Simulation summary

Ni in Fm-3m, Pd migration by the vacancy mechanism, path: the lowest for long-range travel, on Ni's site, paired with a vacancy of Ni / RPBE (remark: a rival form or path lies close; this method missed its lab check) / migration barrier at a hydrostatic volumetric strain of -1.5%: 1.039 eV / migration barrier at a hydrostatic volumetric strain of +1.5%: 0.994 eV / migration energy at -2% biaxial strain in the (111) plane for the most favorable orientation: 1.009 eV / migration energy at +2% biaxial strain in the (111) plane for the most favorable orientation: 0.912 eV / E_m under [100] uniaxial stress at -1% strain (most favourable orientation): 0.987 eV / E_m under [100] uniaxial stress at +1% strain (most favourable orientation): 0.949 eV
hafnium silicate in I41/amd, No. 141, migration of the vanadium interstitial, path: the lowest for long-range travel along one line, charge +2 / r2SCAN meta-GGA (remark: the supercell may bias an open shell's anisotropy; not checked against measurements) / migration barrier at a hydrostatic volumetric strain of -1.5%: 1.098 eV / migration barrier at a hydrostatic volumetric strain of +1.5%: 0.995 eV / E_m at -2% biaxial (001) in-plane strain: 1.290 eV / E_m at +2% biaxial (001) in-plane strain: 0.790 eV / E_m under [100] uniaxial stress at -1% strain (most favourable orientation): 1.151 eV / E_m under [100] uniaxial stress at +1% strain (most favourable orientation): 1.028 eV
A-type lanthanum oxide, migration of the Zr interstitial, path: the lowest for long-range travel within one plane, charge +2 / r2SCAN meta-GGA (remark: a rival form or path lies close; the supercell may bias an open shell's anisotropy; not checked against measurements) / migration barrier at a hydrostatic volumetric strain of -1.5%: 2.410 eV / migration barrier at a hydrostatic volumetric strain of +1.5%: 1.912 eV / E_m at +2% biaxial (001) in-plane strain: 2.635 eV / E_m under [100] uniaxial stress at -1% strain (most favourable orientation): 2.053 eV / E_m under [100] uniaxial stress at +1% strain (most favourable orientation): 2.156 eV
zinc-blende aluminum arsenide in F-43m, No. 216, migration of the Ga interstitial, path: the lowest for long-range travel, charge +1 / r2SCAN meta-GGA (remark: not checked against measurements) / migration barrier at a hydrostatic volumetric strain of -1.5%: 1.424 eV / migration barrier at a hydrostatic volumetric strain of +1.5%: 1.304 eV / migration energy at -2% biaxial strain in the (001) plane for the most favorable orientation: 1.399 eV / E_m under [110] uniaxial stress at -1% strain (most favourable orientation): 1.319 eV / E_m under [110] uniaxial stress at +1% strain (most favourable orientation): 1.268 eV
rutile tin dioxide, V_Sn-mediated Ta_Sn diffusion, path: the lowest for long-range travel along one line, charge -3 / r2SCAN meta-GGA (remark: not checked against measurements) / migration barrier at a hydrostatic volumetric strain of -1.5%: 3.793 eV / migration barrier at a hydrostatic volumetric strain of +1.5%: 3.760 eV / E_m at -2% biaxial (001) in-plane strain: 3.769 eV / E_m at +2% biaxial (001) in-plane strain: 3.602 eV / E_m under [100] uniaxial stress at -1% strain (most favourable orientation): 3.692 eV / E_m under [100] uniaxial stress at +1% strain (most favourable orientation): 3.682 eV
C-type scandium oxide, V_Sc-mediated Ge_Sc diffusion, path: the lowest for long-range travel, charge -2 / r2SCAN meta-GGA (remark: a rival form or path lies close; not checked against measurements) / migration barrier at a hydrostatic volumetric strain of -1.5%: 2.308 eV / migration barrier at a hydrostatic volumetric strain of +1.5%: 2.391 eV / migration energy at -2% biaxial strain in the (001) plane for the most favorable orientation: 2.148 eV / migration energy at +2% biaxial strain in the (001) plane for the most favorable orientation: 2.164 eV / E_m under [110] uniaxial stress at -1% strain (most favourable orientation): 2.271 eV / E_m under [110] uniaxial stress at +1% strain (most favourable orientation): 2.276 eV